crystal	space group	system	method	remark	result
(100) facet of HfF4	-	top Hf atom (originally bonded to 6 F) carrying 1 OiPr (the surface has 1 F fewer), 1.52 nm² surface cell	r2SCAN+rVV10	-	net Bader charge on the Hf atom 2.83 e; total net charge on the ligands (Bader) -0.49 e; outward shift of the Hf atom 0.02 Å; shortest bond distance from the Hf atom to the surface 2.03 Å; number of remaining Hf–surface bonds 5
HfF4 (100) with one HfF4 unit added	-	added Hf atom (originally bonded to 6 F) carrying 1 C2H5 (the surface has 1 F fewer), 1.52 nm² surface cell	r2SCAN+rVV10	-	net Bader charge on the Hf atom 2.71 e; total net charge on the ligands (Bader) -0.44 e; outward shift of the Hf atom -0.01 Å; shortest bond distance from the Hf atom to the surface 2.05 Å; number of remaining Hf–surface bonds 4
fluorinated monoclinic HfO2(-111) surface at a F coverage of 18.3 nm⁻²	-	top Hf atom (originally bonded to already come out onto the surface, 6.3 Å from its site, and has 6 F) carrying 4 NH2 (the surface has 4 F fewer), reconstructed surface, 1.31 nm² cell	r2SCAN+rVV10	the surface has many rebuilt forms, and lower ones may exist; the surface is metastable, as it has a lower form	net Bader charge on the Hf atom 2.62 e; total net charge on the ligands (Bader) -2.24 e; outward shift of the Hf atom -0.63 Å; shortest bond distance from the Hf atom to the surface 2.23 Å; number of remaining Hf–surface bonds 1
wurtzite ZnO	P63mc	Hf_Zn defect	r²SCAN	-	QTAIM charge of the Hf atom with the defect in the +2 charge state 2.57 e
fluorinated monoclinic HfO2(-111), with 18.3 F per nm²	-	top Hf atom (originally bonded to already come out onto the surface, 6.3 Å from its site, and has 6 F) carrying 1 NMe2 (the surface has 1 F fewer), in a rebuilt form of the surface, 1.31 nm² cell	r2SCAN+rVV10	the surface has many rebuilt forms, and lower ones may exist; the surface is metastable, as it has a lower form	net Bader charge on the Hf atom 2.72 e; total net charge on the ligands (Bader) -0.48 e; outward shift of the Hf atom 0.02 Å; shortest bond distance from the Hf atom to the surface 2.20 Å; number of remaining Hf–surface bonds 3
beta-Ga2O3	C2/m	Hf on Ga's site, on the 4i site with 6 O neighbours at a mean 2.00 Å	r²SCAN	-	QTAIM charge of the Hf atom with the defect in the +1 charge state 2.74 e
α-Al2O3	R-3c	Hf on Al's site	r²SCAN	may be far off, from a poor partition	QTAIM charge of the Hf atom with the defect in the +1 charge state 2.69 e; QTAIM charge of the Hf atom with the defect in the 0 charge state 2.14 e; QTAIM charge of the Hf atom with the defect in the -1 charge state 1.54 e; QTAIM charge of the Hf atom with the defect in the -2 charge state 1.14 e
zinc-blende InP	-	Hf_In defect	r2SCAN+rVV10	-	QTAIM charge of the Hf atom with the defect in the +1 charge state 1.94 e
tetragonal BaTiO3	P4mm	Hf_Ba defect	r²SCAN	the perfect host is probably unstable at 0 K	QTAIM charge of the Hf atom with the defect in the +2 charge state 2.68 e
Ge4Se3S	P-1	Hf_Ge defect, ordered alloy, Wyckoff position 2i with 1 S and 2 Se neighbors at an average distance of 2.53 Å	r2SCAN+rVV10	this charge state isn't settled	QTAIM charge of the Hf atom with the defect in the 0 charge state 1.79 e
amorphous-phase HfOF2	-	top Hf atom (originally bonded to 6 F) carrying 3 Br (the surface has 3 F fewer), 1.39 nm² surface cell	r2SCAN+rVV10	a state may be metastable; one site of one small amorphous model	net Bader charge on the Hf atom 2.58 e; total net charge on the ligands (Bader) -1.75 e; outward shift of the Hf atom 0.00 Å; shortest bond distance from the Hf atom to the surface 1.97 Å; number of remaining Hf–surface bonds 3
alpha-GeSe	Pnma	Hf_Ge defect	r2SCAN+rVV10	-	QTAIM charge of the Hf atom with the defect in the +2 charge state 2.00 e; QTAIM charge of the Hf atom with the defect in the +1 charge state 1.83 e